Calculated properties

| formula | space group | system | method | remark | surface energy per unit area [J/m²] |
|---|---|---|---|---|---|
| Pb3S2Se(110) surface | I4/mmm, No. 139 | 6.1 Å thick layer | GGA-PBEsol | doubtful: it includes the strain energy of another functional's geometry | 0.2 |